Simulation summary

Within r2SCAN, Rb2KAsCl3F3 in Fmm2 is found to have a mean nearest-neighbour distance of Cl of 2.621 Å.
Within r2SCAN+D3(BJ), tetrachlorotitanium (TiCl4) in #15 is found to have a mean nearest-neighbour distance of Cl of 2.270 Å.